First-principles data

## beta-Si3N4 [P63/m], interstitial Ag, charge 0, spin 1/2, about C3h symmetry, nucleus: N with 3 Si at 1.73 to 1.74 Å, 5.42 Å from the atom with the most spin, mean of 6 alike
DD-PBE0 on HSE06 geometries results
isotropic ¹⁴N hyperfine coupling a: 1.61 MHz
axial ¹⁴N hyperfine coupling b (A∥ = a + 2b): 0.10 MHz
quadrupole coupling eQVzz/h of ¹⁴N: -2.38 MHz
net spin on the atom (in its Voronoi cell): 0.003 electrons